| Compound | Space group | Functional | Shear modulus [GPa] | Young's modulus E [GPa] |
|---|---|---|---|---|
| Zr₅In₃B | P6₃/mcm, No. 193 | PBEsol | 64 | 160 |